First-principles data

According to mBEEF, ZrTiTe4 [P2/m] (-2.4% biaxial strain in the (100) plane) (remark: doubtful: the average over energy may be far from the value at the Fermi level itself, and can even change the other way) has a density of states within about 0.2 eV of the Fermi energy of 0.306 states/eV per atom. According to LDA, cubic Ta2MoOs [Fm-3m] has a density of states within about 0.2 eV of the Fermi energy of 0.287 states/eV per atom and a mean carrier speed at the Fermi energy of 4.946 10⁵ m/s. At the GGA-PBEsol level, Pd3Au2Ga2 [C2/m] (-2% uniaxial strain along [001]) (remark: doubtful: the cells may differ in a second way, such as a distortion that only some of them made, so their differences needn't come from the stated change) shows a density of states within about 0.2 eV of the Fermi energy of 0.349 states/eV per atom, a strain energy per atom of -1.377 meV per atom and an applied uniaxial stress (σ > 0 for tension) of 0.044 GPa. At the GGA-PBEsol level, Ti3NbC2N2 [R-3m] (at 12 GPa) shows a density of states within about 0.2 eV of the Fermi energy of 0.346 states/eV per atom. According to mBEEF, trigonal Rh3Zn2Sb [P-3m1] (uniaxial [11-20] strain of -0.8%) has a density of states within about 0.2 eV of the Fermi energy of 0.427 states/eV per atom. According to MS-B86bl, orthorhombic Cu3GaS6 [Cmmm] (remark: doubtful: it relaxed to a cell whose proportions differ from the given one's by over 8%) has a density of states within about 0.2 eV of the Fermi energy of 0.575 states/eV per atom. According to r²SCAN+rVV10, D022 trinickel aluminide (remark: doubtful: the average over energy may be far from the value at the Fermi level itself, and can even change the other way) has a density of states within about 0.2 eV of the Fermi energy of 1.282 states/eV per atom. At the HSE level, trigonal Ca2Ni3 [P-3m1] shows a density of states within about 0.2 eV of the Fermi energy of 0.512 states/eV per atom, a Hill shear modulus of 20.50 GPa, a VRH Young's modulus of 52.75 GPa, an elastic modulus C11 of 123.1 GPa, an elastic modulus C12 of 45.69 GPa and an elastic modulus C13 of 8.78 GPa. According to SCAN, hexagonal BaHfAs2 [P63/mmc] has a density of states within about 0.2 eV of the Fermi energy of 0.150 states/eV per atom. According to r²SCAN, rhombohedral Sc4PdAu2Ga [R-3m] has a density of states within about 0.2 eV of the Fermi energy of 0.621 states/eV per atom, a Hill shear modulus of 40.02 GPa, a VRH Young's modulus of 107.0 GPa, an elastic modulus C11 of 168.7 GPa, an elastic modulus C12 of 86.54 GPa and an elastic modulus C13 of 71.65 GPa. At the r²SCAN level, orthorhombic V2Cu3Pd3 [Fmmm] shows a density of states within about 0.2 eV of the Fermi energy of 0.669 states/eV per atom, a spin polarisation in the vicinity of the Fermi level of 84.43 %, a Hill shear modulus of 49.21 GPa, a VRH Young's modulus of 133.6 GPa, a maximum local spin moment of 2.190 μB and a ν_VRH of 0.357. At the GGA-PBEsol level, tetragonal Ca2InGaN2 [P4mm] shows a density of states within about 0.2 eV of the Fermi energy of 0.140 states/eV per atom. According to PBEsol+SOC, rhombohedral RbPrSe2 [R-3m] ((10-10) biaxial strain, ε = +0.8%) has a density of states within about 0.2 eV of the Fermi energy of 2.143 states/eV per atom, a maximum local spin moment of 1.894 μB and a maximum absolute m_orb over all atomic sites of 1.848 μB. According to GGA-PBEsol, RuRh3Co2 [P3m1] has a density of states within about 0.2 eV of the Fermi energy of 1.264 states/eV per atom, a spin polarisation in the vicinity of the Fermi level of -16.20 % and a maximum local spin moment of 1.696 μB. At the GGA-PBEsol level, orthorhombic Ni5In3 [Cmmm] ((010) biaxial strain, ε = +1.6%) shows a density of states within about 0.2 eV of the Fermi energy of 0.583 states/eV per atom, a strain energy per atom of 4.179 meV per atom and a mean biaxial stress (tension positive) of 2.927 GPa. According to OFR2, hexagonal Ni2SnSb [P-6m2] has a density of states within about 0.2 eV of the Fermi energy of 0.495 states/eV per atom and a mean carrier speed at the Fermi energy of 6.513 10⁵ m/s.